DFT results

Formula	Case	Method	Remark	Result
hydroxylated hexagonal La2O3(0001), with 10.0 OH per nm²	reaction O-H* + WF6 → O-WF5* + HF (first ligand exchange), 1.20 nm² cell	ωB97M-V//r2SCAN+rVV10	r2SCAN+rVV10 missed its lab check on barriers; a higher saddle may lie on the way; other bonds change too	saddle-point energy relative to the separated reactants -2.17 eV; ΔE‡_rev (adsorbed products) 0.86 eV
hydroxylated bixbyite In2O3(111), with 3.4 bridging OH per nm²	reaction O-InMe2* + O3 → O-InMe(OOOMe)* (oxidant's insertion; following O-H* + InMe3 → O-InMe2* + CH4; the grafted In is bonded to one O and one OH of the surface), 1.78 nm² cell	r2SCAN+rVV10	not checked against measurements; a barrierless path may exist; one determinant describes ozone poorly; the saddle may be that of another motion	saddle-point energy relative to the separated reactants -0.91 eV; reverse barrier from an intermediate 2.20 eV
non-crystalline Si3N4 with surface concentrations [NH2] = 4.3 nm⁻² and [NH] = 4.3 nm⁻²	etch step (*N)3Si(NH2) + HF(g) + HF(g) → (*N)3SiF + HF(g) + NH3(g) (HF replacing NH2, with a second HF as the proton's relay), surface Si with pre-reaction bonds to N of 1.72, 1.75, 1.77 and 1.77 Å, of which the 1.72 Å one breaks, lateral cell area 1.16 nm²	r2SCAN+rVV10	this method missed its lab check on barriers; a higher saddle may lie on the way; its edge-sharing tetrahedra may be unusually reactive; one patch of a glass that a learned potential made; one site of one small amorphous model; the saddle covers only a later part of the step; the surface is metastable, as it has a lower form	relative TS energy (separated reactants = 0) -0.81 eV
vitreous SrTiO3	reaction Ti-O + H2 → Ti-H + H-O of one molecule with one Ti-O bond, at one 1.8 Å bond picked as typical, with the attacked Ti bonded to 4 O, and the leaving O to 1 Ti and 4 Sr at angles of 83°, 86°, 106° and 120° to the bond	r2SCAN+rVV10	barely checked against measurements; a learned potential made the glass; other bonds change too; probably about 0.2 eV too low, to judge by coupled cluster on molecules; the search is unsure in glasses with a metal; reducing the cations instead may be far more favourable; the attacked bond doesn't fully break	TS energy (relative to the isolated molecule and bare glass) 1.75 eV; Ea (from the molecule's lowest state next to the bond) 1.90 eV